DFT results

Q: What does r2SCAN+rVV10 give for a C atom (bonded to 2 H, C and Ga; C-C 1.53 Å, C-Ga 2.00 Å) of intact adsorbed GaEt3 on bare monoclinic ZrO2(-111) (coverage 0.75 per nm²)?
A: The minimum C–H bond length is 1.09 Å, the largest bonded C–H distance is 1.10 Å and the z − z(top heavy atom of the adsorbate-free surface) is 1.9 Å.

Q: What does r2SCAN+rVV10 give for a C atom (bonded to 3 H and N; one of 4 alike) of intact adsorbed W(NtBu)2(NMe2)2 on bare Cu(111) (coverage 0.67 per nm²)?
A: The minimum C–H bond length is 1.09 Å, the largest bonded C–H distance is 1.10 Å, the bonded C–N distance is 1.47 Å and the z − z(top heavy atom of the adsorbate-free surface) is 2.8 Å.